DFT results

## Si in place of one Ta atom 3.3 Å below the Si-terminated TaSi2(10-12) surface
rev-vdW-DF2 results
remark: metastable, as a structure with a displaced host atom lies lower
height h of Si above the top atoms of the bare surface: -3.16 Å
Si displacement from the ideal lattice site: 0.78 Å
r(Si–Si) to the nearest neighbouring Si atom: 2.40 Å
Si–Ta NN distance: 2.73 Å
Bader effective charge of Si: -0.19 e
largest shift in a host atom's position: 0.34 Å

## Al-terminated RuAl(100) surface with one Al atom at 5.8 Å depth replaced by Si
rev-vdW-DF2 results
height h of Si above the top atoms of the bare surface: -5.80 Å
Si displacement from the ideal lattice site: 0.01 Å
Si–Ru NN distance: 2.53 Å
Si–Al NN distance: 2.98 Å
Bader effective charge of Si: 0.61 e
largest shift in a host atom's position: 0.06 Å

## Si-substituted Cu(100) (one host atom replaced in the top layer)
rev-vdW-DF2 results
height h of Si above the top atoms of the bare surface: 0.01 Å
Si displacement from the ideal lattice site: 0.01 Å
Si–Cu NN distance: 2.51 Å
Bader effective charge of Si: 0.06 e
largest shift in a host atom's position: 0.08 Å

## Si_Al in γ-TiAl(110) (Al termination, depth 2.7 Å), indices of the four-atom cell
rev-vdW-DF2 results
height h of Si above the top atoms of the bare surface: -2.74 Å
Si displacement from the ideal lattice site: 0.01 Å
Si–Al NN distance: 2.71 Å
Si–Ti NN distance: 2.79 Å
Bader effective charge of Si: -1.61 e
largest shift in a host atom's position: 0.07 Å

## substitutional Si at a lattice site 2.2 Å below the stepped Rh(211) surface
rev-vdW-DF2 results
height h of Si above the top atoms of the bare surface: -2.24 Å
Si displacement from the ideal lattice site: 0.05 Å
Si–Rh NN distance: 2.51 Å
Bader effective charge of Si: 0.79 e
largest shift in a host atom's position: 0.10 Å

## Si-substituted Pd(111) (one host atom replaced in the top layer)
rev-vdW-DF2 results
height h of Si above the top atoms of the bare surface: -0.34 Å
Si displacement from the ideal lattice site: 0.34 Å
Si–Pd NN distance: 2.48 Å
Bader effective charge of Si: 0.70 e
largest shift in a host atom's position: 0.07 Å

## Al-terminated θ-CuAl2(001) with one Cu atom 1.0 Å below the surface replaced by Si
rev-vdW-DF2 results
height h of Si above the top atoms of the bare surface: -0.75 Å
Si displacement from the ideal lattice site: 0.22 Å
Si–Cu NN distance: 2.54 Å
Si–Al NN distance: 2.57 Å
Bader effective charge of Si: -1.87 e
largest shift in a host atom's position: 0.17 Å

## single Si-for-Ir substitution 4.4 Å under the mixed Al–Ir termination of IrAl(110)
rev-vdW-DF2 results
height h of Si above the top atoms of the bare surface: -4.19 Å
Si displacement from the ideal lattice site: 0.24 Å
Si–Al NN distance: 2.61 Å
Si–Ir NN distance: 2.72 Å
Bader effective charge of Si: -0.41 e
largest shift in a host atom's position: 0.16 Å